{"formula": "ordered Hf0.5Ti0.5Ge(010) surface", "sg": "P2_1/m", "case": "5.7 Å thick", "xc": "DFT-PBEsol", "remark": "doubtful", "N(EF) [states/eV per atom]": 0.498}
{"formula": "ordered MnGa0.5Al0.5(110) surface", "sg": "Pmmm", "case": "8.7 Å thick", "xc": "PW91", "N(EF) [states/eV per atom]": 0.739, "maximum local spin moment [μ_B]": 3.116}
{"formula": "delta′-Ti2N", "sg": "I41/amd", "case": "(001) surface, 8.8 Å film", "xc": "PW91", "N(EF) [states/eV per atom]": 0.497}
{"formula": "zinc tin trioxide", "case": "thin (001)-oriented layer, about 12 Å thick, with selenium in place of the outermost oxygen", "xc": "DFT (r2SCAN)", "N(EF) [states/eV per atom]": 0.072}
{"formula": "TiSnSe4", "sg": "P2/m", "case": "sheet, 4 layers", "xc": "DFT (LDA)", "N(EF) [states/eV per atom]": 0.297}
{"formula": "Al9Ir2(001) surface", "sg": "P2_1/c", "case": "8.7 Å thick", "xc": "DFT-PBE", "remark": "doubtful", "N(EF) [states/eV per atom]": 0.448}
{"formula": "MoTaSe4", "sg": "Cm", "xc": "DFT-PBEsol", "N(EF) [states/eV per atom]": 0.536}
{"formula": "WC-type molybdenum mononitride", "xc": "DFT-PBE", "N(EF) [states/eV per atom]": 0.550, "Fermi-surface average of vF [10⁵ m/s]": 6.286}
{"formula": "TiAl2", "case": "(001) film, about 12 Å thick, with Ge for the outermost Al", "xc": "DFT-PBE", "N(EF) [states/eV per atom]": 0.561}
{"formula": "CuSnO2", "sg": "Cm", "xc": "DFT (LDA)", "N(EF) [states/eV per atom]": 0.284}
{"formula": "RuAg2", "sg": "Fm-3m", "case": "(111) surface, 10.8 Å film", "xc": "DFT-PBE", "N(EF) [states/eV per atom]": 0.831, "spin polarization around the Fermi energy [%]": -75.97, "maximum local spin moment [μ_B]": 1.778}
{"formula": "B2 MgSc", "sg": "Pm-3m", "case": "(110) surface, 7.6 Å film", "xc": "WC", "N(EF) [states/eV per atom]": 1.388}
{"formula": "Ni", "sg": "Fm-3m", "case": "(001) surface, 15.8 Å film", "xc": "DFT-PBEsol", "N(EF) [states/eV per atom]": 1.854, "spin polarization around the Fermi energy [%]": -82.08, "maximum local spin moment [μ_B]": 0.735}
{"formula": "NiSi2", "sg": "Fm-3m", "case": "(111) surface, 12.4 Å film", "xc": "DFT (LDA)", "N(EF) [states/eV per atom]": 0.331}
{"formula": "GaTlTeS", "sg": "R3m", "xc": "DFT (LDA)", "N(EF) [states/eV per atom]": 0.247}
{"formula": "tantalum disulphide", "sg": "R-3m", "case": "ultrathin sheet, 2-layer-thick film", "xc": "rSCAN", "N(EF) [states/eV per atom]": 0.453}
{"formula": "VWS4", "sg": "Pmmn", "case": "ultrathin sheet, 1L", "xc": "DFT (r2SCAN)", "N(EF) [states/eV per atom]": 0.430}
{"formula": "Zr2CN(110) surface", "sg": "P4/mmm", "case": "13.8 Å thick", "xc": "PW91", "N(EF) [states/eV per atom]": 0.255}
{"formula": "silver indium ditelluride", "sg": "R3m", "xc": "r2SCAN+D3(BJ)", "N(EF) [states/eV per atom]": 0.116}
{"formula": "Nb2Zr(010) surface", "sg": "Fmmm", "case": "19.7 Å thick", "xc": "revPBE", "N(EF) [states/eV per atom]": 1.549}
{"formula": "TiGe", "sg": "P6_3/mmc", "xc": "DFT-PBE", "N(EF) [states/eV per atom]": 0.244, "Fermi-surface average of vF [10⁵ m/s]": 3.394}
{"formula": "bcc indium metal", "xc": "DFT-PBEsol", "N(EF) [states/eV per atom]": 0.471, "Fermi-surface average of vF [10⁵ m/s]": 14.46}
{"formula": "ScSbSTe2", "sg": "R3m", "case": "ultrathin sheet, 3-layer-thick film", "xc": "DFT-PBEsol", "N(EF) [states/eV per atom]": 0.213}
{"formula": "NiPtSi2", "sg": "Pmn2_1", "xc": "DFT (r2SCAN)", "remark": "doubtful", "N(EF) [states/eV per atom]": 0.225}
{"formula": "MnP-type nickel monosilicide(100) surface", "sg": "Pnma", "case": "12.7 Å thick", "xc": "DFT (r2SCAN)", "N(EF) [states/eV per atom]": 0.416}
{"formula": "TaNbSb2", "sg": "Imm2", "xc": "DFT-PBE", "N(EF) [states/eV per atom]": 0.113}
{"formula": "MoTa(100) surface", "sg": "Cmmm", "case": "11.3 Å thick", "xc": "DFT-PBEsol", "N(EF) [states/eV per atom]": 1.109}
{"formula": "HfSeTe", "sg": "P3m1", "xc": "DFT-PBE", "N(EF) [states/eV per atom]": 0.216, "Fermi-surface average of vF [10⁵ m/s]": 3.551}
{"formula": "WGeSi", "sg": "I4mm", "xc": "DFT-PBE", "N(EF) [states/eV per atom]": 0.140, "Voigt–Reuss–Hill shear modulus [GPa]": 154.9, "isotropic Young's modulus in the Voigt–Reuss–Hill (VRH) scheme [GPa]": 366.7, "elastic modulus C11 [GPa]": 357.5, "elastic modulus C12 [GPa]": 122.2, "elastic modulus C13 [GPa]": 91.86}
{"formula": "LiC12", "sg": "P6/mmm", "case": "sheet, 1 layer", "xc": "PBE+D3(BJ)", "N(EF) [states/eV per atom]": 0.190}
{"formula": "Ga2CoRu(110) surface", "sg": "P4/mmm", "case": "4.1 Å thick", "xc": "DFT (LDA)", "N(EF) [states/eV per atom]": 1.734}
{"formula": "cobalt monoboride(001) surface", "sg": "Pnma", "case": "5.8 Å thick", "xc": "DFT (r2SCAN)", "N(EF) [states/eV per atom]": 0.687}